First-principles data

| Compound | Symmetry | Theory | Modulus of elasticity in shear (isotropic) [GPa] | Isotropic modulus of elasticity E [GPa] | ν_iso | Elastic modulus C11 [GPa] | Elastic modulus C12 [GPa] | Elastic modulus C13 [GPa] | expt. |
|---|---|---|---|---|---|---|---|---|---|
| BeAl2O4 | Pnma | MS2 | 161 | 393 | 0.221 | 439 | 126 | 110 | shear modulus = 160 GPa (chrysoberyl, single crystal, 298 K, isotropic average), Young's modulus = 446 GPa, Poisson's ratio = 0.3 |